At the r2SCAN meta-GGA level, tetragonal V4Zn5 (I4/mmm, no. 139) shows a formation energy of -0.08 eV/atom.
At the r2SCAN meta-GGA level, monoclinic Mg5Pd2In4 (P2_1/c, no. 14) shows a formation energy of -0.37 eV/atom.
At the r2SCAN+rVV10 level, K2GeSe3 (P-1) shows a formation energy of -1.01 eV/atom.
According to r2SCAN+U+rVV10, cubic Cs2NaMoBr6 (Fm-3m, no. 225) has a formation energy of -1.59 eV/atom.
According to r2SCAN meta-GGA, orthorhombic BaCu2Se2 (Pnma, no. 62) has a formation energy of -1.05 eV/atom.
At the DFT (PBEsol) level, tetragonal HfNbN (P4/nmm, no. 129) shows a formation energy of -1.21 eV/atom.
At the r2SCAN meta-GGA level, AcIr2Sn2 (P4/nmm) shows a formation energy of -0.66 eV/atom.
According to r2SCAN meta-GGA, LaRu2C2 (Fddd) has a formation energy of -0.20 eV/atom.
According to r2SCAN+rVV10, tetragonal Hf3Ir (I-42m, no. 121) has a formation energy of -0.57 eV/atom.
At the r2SCAN meta-GGA level, Sr2Sb2O7 weberite shows a formation energy of -2.33 eV/atom.
At the r2SCAN meta-GGA level, wurtzite MgS shows a formation energy of -1.66 eV/atom. Experimentally, MgS (Fm-3m) has a formation enthalpy of -351.6 kJ/mol (298 K).
At the r2SCAN meta-GGA level, hexagonal GaAlTe2 (P-6m2, no. 187) shows a formation energy of -0.46 eV/atom.
At the r2SCAN+U+rVV10 level, triclinic Ti8O13 (P-1, no. 2) shows a formation energy of -3.20 eV/atom.
At the r2SCAN meta-GGA level, tetragonal Sc2Ni2Sn (P4/mbm, no. 127) shows a formation energy of -0.59 eV/atom.
At the HSE06 hybrid DFT level, tetragonal Ca5Sn3O (I4/mcm, no. 140) shows a formation energy of -1.14 eV/atom.
According to r2SCAN+rVV10, monoclinic Zn3SbI2Cl (Pm, no. 6) has a formation energy of -0.56 eV/atom.
At the r2SCAN+rVV10 level, Ruddlesden–Popper Ba3Zr2O7 shows a formation energy of -3.55 eV/atom.
At the B3LYP level, orthorhombic perovskite BaPbO3 shows a formation energy of -1.78 eV/atom.
At the r2SCAN meta-GGA level, BaCrF5 (P212121) shows a formation energy of -3.65 eV/atom.
According to r2SCAN meta-GGA, YSc2Sb (Cmcm) has a formation energy of -0.74 eV/atom.
At the r2SCAN+rVV10 level, tetragonal MgCd4Se5 (I-4, no. 82) shows a formation energy of -0.87 eV/atom.
At the r2SCAN meta-GGA level, cubic Y3ZrO (Pm-3m, no. 221) shows a formation energy of -1.16 eV/atom.
At the r2SCAN meta-GGA level, PtSi3P2 (P1) shows a formation energy of -0.46 eV/atom.
At the r2SCAN meta-GGA level, orthorhombic Ni2Ir (Immm, no. 71) shows a formation energy of 0.02 eV/atom.